Compound & Space group & Theory & Remark & Formation energy [eV per atom] \\
\hline
Al$_{5}$W & P6$_{3}$22 & DFT-PBE & - & -0.2 \\
Ga$_{2}$InAlSb$_{4}$ & P222 & DFT (r2SCAN) & - & 0.1 \\
TaVCN & P3m1 & DFT (LDA) & - & -0.9 \\
Ti4CrAlN2 & P-6m2 & DFT (r2SCAN) & doubtful: it includes the strain energy of another functional's geometry & -1.1 \\